First-principles data

| Formula | Case | Functional | Remark | Result |
|---|---|---|---|---|
| α-cristobalite SiO2(101) with 4.9 single silanols per nm² | band of the Si-O stretch of OH bonded to Si (mixed with the bend of OH bonded to Si; motion of the slab's own bonds; 4 modes per cell) at the reacting site before the step O-H* + Si(nPr)(OMe)3 → O-Si(nPr)(OMe)2* + MeOH, 1.6 nm² cell | DFT (PBEsol) | not checked against measurements | IR band intensity per simulation cell (electric field along the surface normal) 270 km/mol |
| clean monoclinic HfO₂(1̄11) surface | band of the skeletal bend at N bonded to two C and two Hf (mixed with the antisymmetric Hf-N stretch of N bonded to two C and two Hf; skeletal bend at Hf bonded to N and six O; the lower in wavenumber of 2 such; one mode per cell) at the reacting site after the step SiMe3(NMe2) → SiMe3* + NMe2*, A_cell = 1.3 nm² | rev-vdW-DF2 | not checked against measurements; the product may have lower forms; less sure, as it couples to atoms that were held | IR band intensity per simulation cell (electric field along the surface normal) 5.4 km/mol |
| clean Si(001)-(2×1) surface | band of the Ge-H stretch of GeH bonded to Ge and two Si (one mode per cell) at the reacting site after the step PH3(g) → PH2* + H* (at the two atoms of one dimer (bare Ge and bare Ge)), A_cell = 2.4 nm² | DFT (PBEsol) | not checked against measurements; the product may have lower forms; rough, from few k-points | infrared band strength per cell, summed over the two in-plane axes 51 km/mol |
| hydroxylated alpha-Al₂O₃ (0001) carrying 15.3 × 10¹⁴ bridging OH/cm² | band of the antisymmetric Hf-Cl stretch of Cl bonded to Hf (one mode per cell) at the reacting site after the step O-H* + HfCl4 → O-HfCl3* + HCl, A_cell = 1.4 nm² | r²SCAN+rVV10 | not checked against measurements; the product may have lower forms; less sure, as it couples to atoms that were held | IR band intensity per simulation cell (electric field along the surface normal) 1.7 km/mol |
| NH₂/NH-terminated β-Si₃N₄(0001) (6.0 NH₂ nm⁻², 6.0 NH nm⁻²) | band of the rock of NH2 bonded to two Si (one mode per cell) at the reacting site after the step N-MoCl4* + NH3 → N-MoCl3(NH2)* + HCl (earlier: MoCl5 binds at N-H and loses Cl as HCl; one surface proton had also moved), A_cell = 1.5 nm² | rev-vdW-DF2 | not checked against measurements; the product may have lower forms; less sure, as it couples to atoms that were held | IR band intensity per simulation cell (electric field along the surface normal) 2.4 km/mol |
| clean Ge(001)-(2×1) surface | band of the antisymmetric Si-H stretch of SiH2 bonded to Ge and Si (one mode per cell) at the reacting site after the step Si2H6(g) → Si2H5* + H* (at neighbouring atoms of two dimers in one row (bare Ge and bare Ge)), A_cell = 2.6 nm² | rev-vdW-DF2 | not checked against measurements; the product may have lower forms | IR band intensity per simulation cell (electric field along the surface normal) 0.2 km/mol |
| H-terminated diamond(111) (one H per surface C atom) | band of the antisymmetric Mo-O stretch of O bonded to Mo (one mode per cell) at the reacting site after the step C-H* + MoO2Cl2 → C-MoO2Cl* + HCl, A_cell = 0.9 nm² | r²SCAN+rVV10 | not checked against measurements; the product may have lower forms | IR band intensity per simulation cell (electric field along the surface normal) 0.0 km/mol |
| GaN(0001) covered by 3/4 ML NH₂ + 1/4 ML NH₃ at Ga atop sites | band of the N-H stretch of hydrogen-bonded NH3 bonded to Ga (the 3rd highest in wavenumber of 3 such; 3 modes per cell), A_cell = 1.0 nm² | DFT (PBEsol) | not checked against measurements; the slab has an unscreened polarization field | IR band intensity per simulation cell (electric field along the surface normal) 1.6 km/mol |